uncovered Ru(0001) surface, reaction Si2H6 → SiH3* + SiH3* (dissociative adsorption), 1.01 nm² cell by rev-vdW-DF2//r2SCAN+rVV10 (remark: not checked against measurements; other bonds change too) -> reaction energy relative to the separated reactants -5.17 eV
the reaction SiI2N(C(CH3)(NCH(CH3)2))(CH(CH3)2)* → SiIN(C(CH3)(NCH(CH3)2))(CH(CH3)2)* + I* on Ni/Si-terminated NiSi(111) by optB88-vdW//rev-vdW-DF2 (remark: not checked against measurements; the surface itself rearranges) -> reaction energy relative to isolated adsorbed species, without coadsorbate interactions -0.57 eV
reaction Al(N(CH3)2)(CH3)2* → Al(N(CH3)2)(CH3)* + CH3* on Mo(321) by optB88-vdW//rev-vdW-DF2 (remark: this method puts whole depositions too far uphill) -> reaction energy relative to isolated adsorbed species, without coadsorbate interactions -0.55 eV
loss of one F atom from adsorbed AlFI₃ to the surface, forming AlI₃* and F*, on Al-terminated Al₃Ti(110) by RPBE//rev-vdW-DF2 (remark: this method puts whole depositions too far uphill) -> reaction energy relative to isolated adsorbed species, without coadsorbate interactions -0.25 eV
otherwise clean Si(001) 2×1 surface with one Sn atom in the nearest equivalent outermost-layer site not bonded to the site, reaction H* + H* → H2(g) (recombinative desorption) at the two atoms of one dimer (Si-H and Si-H), 2.36 nm² cell by RPBE//r2SCAN+rVV10 (remark: not checked against measurements) -> ΔE_rxn (separated products) 1.62 eV, ΔEr to the adsorbed product state, prior to desorption 1.64 eV, E_des of the gaseous product -0.02 eV
the reaction CH2CHCH2* → CH2CCH2* + H* on Si-terminated NiSi2(111) by r2SCAN+rVV10//rev-vdW-DF2 (remark: not checked against measurements) -> reaction energy relative to isolated adsorbed species, without coadsorbate interactions 0.05 eV
scission of surface-bound COH into surface-bound OH and a carbon adatom on the Al termination of Al₃Ta(110) by optB88-vdW//rev-vdW-DF2 (remark: not checked against measurements) -> reaction energy relative to isolated adsorbed species, without coadsorbate interactions -1.38 eV
clean (0001) surface of cobalt, reaction C6H6N* + H2O → aniline + OH* at a full inhibitor layer of aniline (bound by aniline → C6H6N* + ½ H2; 2.0 per nm²), 1.47 nm² cell by r2SCAN+rVV10 (remark: this method missed its lab check on layers' densities and losses; the reference surface isn't in its lowest form) -> energy change of reaction from isolated reactants to adsorbed products -0.90 eV, ΔE_rxn (separated reactants → separated products) 0.38 eV, product desorption energy 1.27 eV
clean (110) surface of tungsten, reaction Ru(tmm)(CO)3 → C7H5O3Ru* + H* (by C-H scission; Ru(tmm)(CO)3 = tricarbonyl(trimethylenemethane)ruthenium) at a full inhibitor layer of butanal (bound by butanal → C4H7O* + ½ H2; 4.0 per nm²), less one molecule per cell,, 1.48 nm² cell by rev-vdW-DF2//r2SCAN+rVV10 (remark: not checked against measurements; no path to this product was searched; the inhibitors move aside, over an unknown barrier) -> energy change of reaction from isolated reactants to adsorbed products -2.09 eV
elementary step MoN(CO)₃* → MoN(CO)₂* + CO* on the Mo/N termination of β-Mo₂N(001) by optB88-vdW//rev-vdW-DF2 (remark: this method puts whole depositions too far uphill) -> reaction energy relative to isolated adsorbed species, without coadsorbate interactions -0.32 eV
reaction Rh(MeCp)(chd)* → Rh(chd)* + (MeCp)* on Rh(211), chd: 1,3-cyclohexadiene by RPBE//rev-vdW-DF2 (remark: this method puts whole depositions too far uphill) -> reaction energy relative to isolated adsorbed species, without coadsorbate interactions -2.34 eV
fluorinated monoclinic HfO2(-111), with 18.3 F per nm², ligand transfer F* + Si(CH3)4 → CH3* + SiF(CH3)3, which hands CH3 to a top Hf atom (originally bonded to 5 F and 3 O), 1.31 nm² cell by r2SCAN+rVV10 (remark: not checked against measurements; other bonds change too; the starting site has a lower form; the surface is metastable, as it has a lower form) -> energy change from the separated reactants to the products as adsorbed, desorption not included 0.28 eV
amorphous Al2O3 with 7.2 OH per nm², reaction MoCl5 → MoCl4* + Cl* at a full inhibitor layer of butyl(dimethylamino)dimethylsilane (bound by SiMe2(nBu)(NMe2) + H* → SiC6H15* + C2H7N; 2.7 per nm²), less one molecule per cell,, 1.11 nm² cell by optB88-vdW//r2SCAN+rVV10 (remark: not checked against measurements; one patch of a glass that a learned potential made; the reference layer relaxed to a lower form; the slab has a lower form) -> energy change of reaction from isolated reactants to adsorbed products -0.88 eV
Al(N(CH₃)₂)_ads → Al_ads + N(CH₃)₂_ads on RuAl(100) (Al termination) by r2SCAN+rVV10//rev-vdW-DF2 (remark: this method puts whole depositions too far uphill) -> reaction energy relative to isolated adsorbed species, without coadsorbate interactions 0.58 eV
decomposition CH₃N(CH₂)CCHN(CH₂)CH₂* → CH₃N(CH)CCHN(CH₂)CH₂* + H* over Ni-terminated δ-Ni₂Si(100), indexed with b < a < c by r2SCAN+rVV10//rev-vdW-DF2 (remark: not checked against measurements) -> reaction energy relative to isolated adsorbed species, without coadsorbate interactions 0.18 eV
surface reaction COH(ads) → OH(ads) + C(ads) on aluminum-terminated γ-TiAl(110) by RPBE//rev-vdW-DF2 (remark: not checked against measurements) -> reaction energy relative to isolated adsorbed species, without coadsorbate interactions -1.43 eV
scission of chemisorbed CH₃CH(CH₃)C(CH₃)CH₃ into adsorbed CH₃C(CH₃)C(CH₃)CH₃ and adsorbed H on CsCl-type RuSi(110) with Ru/Si termination by RPBE//rev-vdW-DF2 (remark: not checked against measurements) -> reaction energy relative to isolated adsorbed species, without coadsorbate interactions 0.23 eV
the reaction CH2CH* → CH2C* + H* on Si-terminated CoSi2(111) by rev-vdW-DF2 (remark: not checked against measurements) -> reaction energy relative to isolated adsorbed species, without coadsorbate interactions 0.71 eV
dissociation of adsorbed AlCl₂ into AlCl* and Cl* on Al-terminated θ-CuAl₂(001) by rev-vdW-DF2 (remark: this method puts whole depositions too far uphill) -> reaction energy relative to isolated adsorbed species, without coadsorbate interactions 0.21 eV
loss of one H atom from adsorbed CH₂NH to the surface, forming CHNH* and H*, on Si-terminated Mo₃Si(110) by r2SCAN+rVV10//rev-vdW-DF2 (remark: not checked against measurements) -> reaction energy relative to isolated adsorbed species, without coadsorbate interactions 0.44 eV
the reaction Al(CH3CH(CH2)CH3)(dmap)* → Al(CH3CH(CH2)CH3)* + dmap* on Al/Ni-terminated NiAl(110), dmap: 1-dimethylamino-2-propoxide by optB88-vdW//rev-vdW-DF2 (remark: this method puts whole depositions too far uphill) -> reaction energy relative to isolated adsorbed species, without coadsorbate interactions 0.89 eV
elementary step CH₃C(N)NC(CH₂)CH₂O* + * → CH₃C(N)NC(CH₂)CHO* + H* on Cu(111) by r2SCAN+rVV10//rev-vdW-DF2 (remark: not checked against measurements) -> reaction energy relative to isolated adsorbed species, without coadsorbate interactions 0.31 eV
the reaction MoOCl4* → MoOCl3* + Cl* on Si-terminated tetragonal MoSi2(112) precovered with 12.1 O per nm², 1.24 nm² cell by optB88-vdW//rev-vdW-DF2 (remark: this method puts whole depositions too far uphill; the surface itself rearranges; an adsorbed state may be short-lived; it may split as it lands; the layer has a lower arrangement that the search missed; may include a further rebuilding of the surface; the products may have a lower form, or attract) -> reaction energy relative to isolated adsorbed species, without coadsorbate interactions 0.45 eV
amorphous InGaZnO₄ surface with an OH density of 6.9 nm⁻², reaction HfCl4 → HfCl3* + Cl* at a full inhibitor layer of (dimethylamino)trimethylsilane (bound by SiMe3(NMe2) + H* → SiC3H9* + C2H7N; 3.4 per nm²), 1.16 nm² cell by ωB97M-V//r2SCAN+rVV10 (remark: not checked against measurements; one patch of a glass that a learned potential made; the slab has a lower form) -> energy change of reaction from isolated reactants to adsorbed products 0.33 eV